Q: What does rev-vdW-DF2 give for MoF₅ on B-precovered Mo(110) (23.2 B/nm²) (lateral cell area: 1.12 nm²) (remark: a ligand has nearly left the adsorbed molecule)?
A: The shortest Mo–B bond length between adsorbate and surface is 2.41 angstrom, the shortest F–B bond length between adsorbate and surface is 1.40 angstrom and the r_max(Mo–F), adsorbate-internal bonds is 2.49 angstrom.